{"formula": "Si0.5Ge0.5(100), with OH on each dimer's Si and H on its Ge, on alternate sides of the row", "case": "Si atom (in SiH3; bonded to 3 H, and to O of the surface) of the adsorbed product of the step O-H* + SiH3(NiPr2) → O-SiH3* + HNiPr2, coverage 0.82 per nm²", "xc": "HSE06 ΔSCF on r²SCAN+rVV10 geometries", "remark": "not checked against measurements; one random arrangement of the alloy; the product may have lower forms", "Si 2p3/2 XPS chemical shift vs. the Si atom bonded to 3 H and N in the free SiH3(NiPr2) molecule [eV]": -0.45}
{"formula": "Ge(100)-2×1 surface saturated with H–Ge–Ge–OH dimers, all oriented the same way within a row", "case": "Si atom (in SiH2; bonded to 2 H, and to O and Ge of the surface) of reacted Si2H6 (split into H3OSi (with OH from the slab, on Ge) and H4Si (with no bond to the surface)), surface coverage 0.78 nm⁻²", "xc": "r²SCAN ΔSCF on r²SCAN+rVV10 geometries", "remark": "not checked against measurements; other products may be lower", "Si 2p3/2 XPS chemical shift referenced to the Si atom bonded to Si and 3 H in the free Si2H6 molecule [eV]": -0.96, "initial-state contribution to the Si 2p3/2 core-level shift relative to Si bonded to 3 H and Si in gas-phase Si2H6 [eV]": 1.04, "Si 2p3/2 final-state shift vs. Si with 3 H and one Si as nearest neighbors in Si2H6 vapor [eV]": -2.00}